DFT results

| formula | space group | case | method | result |
|---|---|---|---|---|
| Li2PdP2O7 | Imma | +2.25% uniaxial strain along [100], other dimensions held | PET-OMAD-S (machine-learned potential) | E(ε) − E(0) 0.728 meV atom⁻¹; uniaxial normal stress (compression negative) 0.779 GPa |
| Sc2GeSiO7 | Cm | -1.6% biaxial strain in the (001) plane | DFT-PBEsol | E(ε) − E(0) 3.519 meV atom⁻¹; mean biaxial stress (tension positive) -3.010 GPa |
| Li2SnMoO6 | R-3 | -3% biaxial strain in the (0001) plane | DFT (LDA) | E(ε) − E(0) 14.73 meV atom⁻¹; mean biaxial stress (tension positive) -7.640 GPa |
| Mg4PbSiO8 | F-43m | +3% biaxial strain in the (111) plane | DFT-PBEsol | E(ε) − E(0) 15.37 meV atom⁻¹; mean biaxial stress (tension positive) 7.553 GPa |